First-principles data

SevenNet-l3i5 (machine-learned potential) run on La₄Ni₃Pt₃Mn₂Si₈ (space group C2) finished: Hill shear modulus = 42.46 GPa, Young's modulus E in the Hill approximation = 112.2 GPa, Γ-point frequency of the computational cell's topmost phonon branch = 366.9 cm-1, mixing enthalpy with respect to P4̄m2 La₂Ni₃MnSi₄ and P4̄m2 La₂Pt₃MnSi₄ = -12.21 meV per atom, Poisson's ratio from the Hill-averaged bulk and shear moduli = 0.322, longitudinal wave velocity of the polycrystalline aggregate = 4.497 km/s
GGA-PBEsol run on Rb2CaZn2Se4 (space group C2/m) finished: Hill shear modulus = 17.00 GPa, Young's modulus E in the Hill approximation = 42.39 GPa, Poisson's ratio from the Hill-averaged bulk and shear moduli = 0.247, longitudinal wave velocity of the polycrystalline aggregate = 3.365 km/s, transverse sound velocity vt of the polycrystalline aggregate = 1.952 km/s, Debye temperature from elastic constants = 214.5 K
PET-MAD-S 1.6 (machine-learned potential) run on Sc₄SbTeSeS (space group P2/m) finished: Hill shear modulus = 44.17 GPa, Young's modulus E in the Hill approximation = 110.5 GPa, Γ-point frequency of the computational cell's topmost phonon branch = 314.4 cm-1, mixing enthalpy with respect to P2/m Sc₄SbTeSe₂ and P2/m Sc₄SbTeS₂ = -8.670 meV per atom, Poisson's ratio from the Hill-averaged bulk and shear moduli = 0.251, longitudinal wave velocity of the polycrystalline aggregate = 5.106 km/s
PET-OMat-S (machine-learned potential) run on V₃NiPt (space group Cmcm) finished: Hill shear modulus = 48.44 GPa, Young's modulus E in the Hill approximation = 134.8 GPa, Γ-point frequency of the computational cell's topmost phonon branch = 309.5 cm-1, Poisson's ratio from the Hill-averaged bulk and shear moduli = 0.392, longitudinal wave velocity of the polycrystalline aggregate = 5.153 km/s, transverse sound velocity vt of the polycrystalline aggregate = 2.176 km/s
GGA-PBEsol run on SrCaPI (space group R3m) finished: Hill shear modulus = 20.92 GPa, Young's modulus E in the Hill approximation = 52.09 GPa, elastic stiffness coefficient c11 = 68.86 GPa, elastic stiffness coefficient c12 = 19.85 GPa
GGA-PBEsol run on Sr₂Au₂PAs (space group P6̄m2) finished: Hill shear modulus = 39.58 GPa, Young's modulus E in the Hill approximation = 99.46 GPa, elastic stiffness coefficient c11 = 161.4 GPa, elastic stiffness coefficient c12 = 65.78 GPa, elastic stiffness coefficient c13 = 30.02 GPa, elastic stiffness coefficient c33 = 84.36 GPa
GGA-PBEsol run on PbCdSn₂Se₃S (space group Cm) finished: Hill shear modulus = 23.73 GPa, Young's modulus E in the Hill approximation = 62.50 GPa, Γ-point frequency of the computational cell's topmost phonon branch = 193.5 cm-1, Poisson's ratio from the Hill-averaged bulk and shear moduli = 0.317, longitudinal wave velocity of the polycrystalline aggregate = 3.616 km/s, transverse sound velocity vt of the polycrystalline aggregate = 1.872 km/s
PET-OMat-S (machine-learned potential) run on Rh₂Cu₅NiPd₄ (space group I4mm) finished: Hill shear modulus = 54.27 GPa, Young's modulus E in the Hill approximation = 146.5 GPa, Γ-point frequency of the computational cell's topmost phonon branch = 240.3 cm-1, mixing enthalpy with respect to P4/mmm RhNi₃Pd₂ and P4/mmm RhCu₃Pd₂ = -9.072 meV per atom, Poisson's ratio from the Hill-averaged bulk and shear moduli = 0.350, longitudinal wave velocity of the polycrystalline aggregate = 4.748 km/s
EAM (force field) run on W₂Cu₅Pt₇Ni₂ (space group I4̄2m) (remark: doubtful: it relaxed to a cell whose proportions differ from the given one's by over 8%) finished: Hill shear modulus = 45.16 GPa, Young's modulus E in the Hill approximation = 125.9 GPa, Γ-point frequency of the computational cell's topmost phonon branch = 237.5 cm-1, mixing enthalpy with respect to P4/mmm WPt₆Ni and P4/mmm WCu₆Ni = -130.3 meV per atom, Poisson's ratio from the Hill-averaged bulk and shear moduli = 0.394, longitudinal wave velocity of the polycrystalline aggregate = 3.927 km/s
HSE run on CaCu₃Si₄O₁₂ (space group Im3̄) finished: Hill shear modulus = 188.4 GPa, Young's modulus E in the Hill approximation = 461.2 GPa, elastic stiffness coefficient c11 = 507.8 GPa, elastic stiffness coefficient c12 = 163.9 GPa, elastic stiffness coefficient c44 = 200.2 GPa, maximum atom-resolved spin moment = 0.758 Bohr magnetons
MACE-MPA-0 (machine-learned potential) run on Hg₄Mg₈Te₇SSe₄ (space group P3m1) finished: Hill shear modulus = 13.96 GPa, Young's modulus E in the Hill approximation = 37.08 GPa, elastic stiffness coefficient c11 = 59.79 GPa, elastic stiffness coefficient c12 = 28.52 GPa, elastic stiffness coefficient c13 = 21.92 GPa, elastic stiffness coefficient c33 = 59.17 GPa
SevenNet-l3i5+D3(BJ) (machine-learned potential) run on Si2Sb2Te3S3 (space group P1) finished: Hill shear modulus = 10.78 GPa, Young's modulus E in the Hill approximation = 28.16 GPa, Γ-point frequency of the computational cell's topmost phonon branch = 535.4 cm-1, mixing enthalpy with respect to R3̄ SiSbTe₃ and R3̄ SiSbS₃ = 17.92 meV per atom, Poisson's ratio from the Hill-averaged bulk and shear moduli = 0.306
PET-OMat-S (machine-learned potential) run on RbAuS2 (space group P4/mbm) finished: Hill shear modulus = 10.50 GPa, Young's modulus E in the Hill approximation = 27.45 GPa, elastic stiffness coefficient c11 = 30.12 GPa, elastic stiffness coefficient c12 = 13.76 GPa, elastic stiffness coefficient c13 = 11.35 GPa, elastic stiffness coefficient c33 = 105.2 GPa
MACE-MPA-0+D3(BJ) (machine-learned potential) run on CaMgS₂O₈ (space group P3̄m1) finished: Hill shear modulus = 29.74 GPa, Young's modulus E in the Hill approximation = 78.59 GPa, elastic stiffness coefficient c11 = 141.2 GPa, elastic stiffness coefficient c12 = 77.64 GPa, elastic stiffness coefficient c13 = 36.60 GPa, elastic stiffness coefficient c33 = 99.90 GPa
PET-OMAD-S+D3(BJ) (machine-learned potential) run on GaAl₂PSb₂ (space group Cm) finished: Hill shear modulus = 31.35 GPa, Young's modulus E in the Hill approximation = 80.77 GPa, Poisson's ratio from the Hill-averaged bulk and shear moduli = 0.288, calculated Vickers hardness (empirical relation) = 4.734 GPa, longitudinal wave velocity of the polycrystalline aggregate = 4.873 km/s, transverse sound velocity vt of the polycrystalline aggregate = 2.659 km/s
PET-OMat-S (machine-learned potential) run on Cs₂CaCl₂I₂ (space group I4/mmm) finished: Hill shear modulus = 6.32 GPa, Young's modulus E in the Hill approximation = 16.31 GPa, elastic stiffness coefficient c11 = 31.42 GPa, elastic stiffness coefficient c12 = 10.37 GPa, elastic stiffness coefficient c13 = 4.70 GPa, elastic stiffness coefficient c33 = 19.35 GPa